{"formula": "strontium hafnium ruthenium silicide SrHfRu4Si4", "sg": "C2/m, no. 12", "case": "(010) biaxial strain, ε = +1.6%", "xc": "PBEsol", "volume [Å3/atom]": 16}
{"formula": "hexagonal La2O2S", "case": "sheared by +6.75% between the [11-20] and [1-100] axes", "xc": "HSE06@PBE", "theoretical smallest direct gap [eV]": 4.674}
{"formula": "CoAuSe4", "sg": "P21/c", "case": "-1% biaxial strain in the (001) plane", "xc": "LDA", "N(E) within ~0.4 eV of EF [states/eV per atom]": 0.544}
{"formula": "copper gallium aluminum telluride Cu2GaAlTe4", "sg": "I-4, no. 82", "xc": "PBEsol", "crystallographic density Dx [g/cm3]": 5.672, "average nearest-neighbor distance [Å]": 2.571, "length of lattice vector a [Å]": 5.996, "length of lattice vector c [Å]": 11.96, "mean distance between the tellurium site and the 4 closest atoms [Å]": 2.595}
{"formula": "C14 ScFe2", "case": "(10-10) biaxial strain, ε = -3%", "xc": "PBEsol", "remark": "doubtful", "E_strain [meV/atom]": 21.27}
{"formula": "MnSnO2Br2", "sg": "Pmm2, no. 25", "xc": "vdW-DF-cx", "N(E) within ~0.4 eV of EF [states/eV per atom]": 0.323, "maximum spin magnetic moment on a single atom [μB]": 4.259}
{"formula": "tantalum niobium carbide Ta2NbC3", "sg": "P3, no. 143", "case": "at the lattice parameters of Ta2NbN3", "xc": "PBEsol", "N(E) within ~0.4 eV of EF [states/eV per atom]": 0.557}
{"formula": "HfPtS2Te2", "case": "sheet, uniaxial strain of +3% in the sheet plane, transverse to the shortest primitive vector", "xc": "PBEsol", "remark": "doubtful", "work function φ [eV]": 4.5}
{"formula": "titanium palladium aluminum bromide Ti2Pd3AlBr2", "sg": "I-4m2, no. 119", "case": "at the lattice parameters of Ti2Pd3AlI2", "xc": "LDA", "N(E) within ~0.2 eV of EF [states/eV per atom]": 0.983, "spin polarization around the Fermi energy [%]": 0.78, "maximum spin magnetic moment on a single atom [μB]": 0.040}
{"formula": "Si5C3Ge2", "sg": "I-4m2, no. 119", "case": "+2.4% uniaxial strain parallel to [001]", "xc": "PBEsol", "average strain perpendicular to the loading direction [%]": -0.888}
{"formula": "L12 Ni3Ge", "xc": "WC", "Fermi velocity averaged over the Fermi surface [10⁵ m/s]": 1.600}
{"formula": "zinc copper silicide ZnCuSi", "sg": "P-62m, no. 189", "xc": "WC", "N(E) within ~0.2 eV of EF [states/eV per atom]": 0.395}